Calculated properties

Si(100)-(2×1), with one Cl on each dimer atom, etch step (*Ge)(*Si)SiCl2 + HCl(g) → (*Si)SiCl3 + *GeH (HCl breaking the Si-Ge back bond; once the site has reacted with 1 Cl2; Ge in place of one of the site's Si neighbours), 1.18 nm² cell by HSE06-D3(BJ)//r2SCAN+rVV10 with a CCSD(T) cluster correction (remark: not checked against measurements; includes the strain of a crowded layer) -> adsorption energy of the reactant in the initial state, negative when bound -0.14 eV, reaction energy from the separated reactants to the product -0.93 eV
hydroxylated α-cristobalite SiO2(101) (4.9 OH/nm², single silanols), etch step (*O)3Si(OCH3) + H2O(g) → (*O)3Si(OH) + CH3OH(g) (H2O replacing OCH3), 1.63 nm² cell by HSE06-D3(BJ)//r2SCAN+rVV10 with a ωB97M-V cluster correction (remark: not checked against measurements) -> energy of adsorption before reaction (negative = favourable) -0.68 eV, energy of reaction for infinitely separated reactants and products 0.13 eV, energy of the adsorbed products relative to the separated reactants -0.52 eV, desorption energy of the gas-phase product 0.66 eV